Simulation summary

When Pmmn Cu3Sn(021) on P6/mmm TaB2(10-11) is calculated with r2SCAN+rVV10, the interface separation energy is 2.15 J/m², the shortest distance across the interface is 2.08 Å and the Φ(Cu3Sn) − Φ(TaB2) is 0.03 eV.
When P-3m1 Ta2C(10-10) on Pmc21 ScAlN2(100) [wurtzite (11-20)] is calculated with r2SCAN+rVV10, the shortest distance across the interface is 2.09 Å and the interface dipole barrier is -0.07 eV.
When a TaRu (110)/Te3SeO8 (001) junction is calculated with r2SCAN+rVV10, the shortest distance across the interface is 1.80 Å and the interface dipole barrier is -0.03 eV.
We ran r2SCAN+rVV10 on F-43m GaAs(100) on I-42d ZnSnP2(100), fit 2 and found that its minimum film–substrate interatomic distance is 2.36 Å.
When LaAlxSc1−xO3 (x = 0.5)/SrxCa1−xHfO3 (x = 0.5), pseudomorphic on Sr0.5Ca0.5HfO3(001) is calculated with a dielectric-dependent hybrid + SOC, the valence-band edge of LaAl0.5Sc0.5O3 above that of Sr0.5Ca0.5HfO3 is 0.436 eV, the computed band gap of LaAl0.5Sc0.5O3 is 6.202 eV and the computed band gap of Sr0.5Ca0.5HfO3 is 6.492 eV.
When KTaxNb1−xO3 (x = 0.5)/KTaO3, pseudomorphic on KTaO3(001) is calculated with a dielectric-dependent hybrid + SOC (remark: this method failed a lab check: barrier for electrons), the conduction-band edge of KTaO3 above that of KTa0.5Nb0.5O3 is 0.370 eV.
When Si1−xGex (x = 0.03125)/Si1−xGex (x = 0.3125), pseudomorphic on Si(001) is calculated with HSE06 + SOC, the conduction-band edge of Si0.6875Ge0.3125 above that of Si0.96875Ge0.03125 is 0.092 eV, the valence-band edge of Si0.96875Ge0.03125 above that of Si0.6875Ge0.3125 is -0.294 eV, the computed band gap of Si0.96875Ge0.03125 is 1.097 eV and the computed band gap of Si0.6875Ge0.3125 is 0.896 eV.
When the 2D heterostructure MoTe2/arsenene is calculated with r2SCAN+rVV10 with HSE06 band edges (remark: this method failed a lab check: barrier for holes), the valence-band edge of arsenene above that of MoTe2 is -0.579 eV.
We ran DFT (r2SCAN) on the crystalline Mo3ZrC4/a-Al2O3 interface, with 4.5 O/nm² at the interface (remark: a learned potential made the glass; this method failed its lab check) and found that its eWF is 4.634 eV.
We ran DFT (r2SCAN) on CrMn on amorphous HfO2 (remark: a learned potential made the glass; this method failed a lab check: effective work function on HfO₂) and found that its eWF is 3.994 eV.
When a SrF2 (110)/Ho2O3 (110) junction is calculated with r2SCAN+rVV10, the interface separation energy is 1.07 J/m², the shortest distance across the interface is 2.21 Å and the interface dipole barrier is -0.42 eV.
When Pm-3m Ni3Si(110) on R-3m CuAlO2(01-12) is calculated with r2SCAN+rVV10 with HSE06 band edges (remark: this method failed a lab check: a barrier's change between two metals on one substrate), the barrier height Φ_Bn is 1.45 eV and the barrier height Φ_Bp is 2.05 eV.